With r²SCAN+rVV10, we obtain for NaReO2F4 (P-42_1m) a density of 4.78 g/cm³, an energy above competing phases of -63 meV/atom and a cohesive energy of 4.73 eV/atom.
Calculations on Hg3Ge3Si5O17 (P1) with DFT-r2SCAN yield a volume of 16.9 Å³/atom.
Calculations on TlNi2S3 (P-3m1) with r²SCAN+rVV10 (remark: without LO-TO splitting) yield a highest zone-center phonon of 378 cm-1.
With DFT-r2SCAN, we obtain for KAlMo2O8 (P-4) a formation energy of -2.30 eV/atom.